When a Ga dangling bond (backed by three N) with the Ga replaced by Si, near the interface of Si3N4 on the polar faces of Al0.25Ga0.75N (in the Al0.25Ga0.75N layer, 0.6 Å from its metal-polar (0001) boundary with Si3N4 (interface 1)) is calculated with r²SCAN (remark: one site in one model; the defect moves or rebonds away from this site; not checked against measurements), the passivation reaction energy (negative if exothermic) exchanging atoms with Si and α-Ga (Fermi level at mid-gap of Al0.25Ga0.75N) is -0.31 eV.